First-principles data

1. 1T-HfS₂, hydrogen interstitial defect: HSE06 nearest-neighbour H–S distance, charge state +1 1.36 angstrom, nearest-neighbour H–Hf distance, charge state -1 2.03 angstrom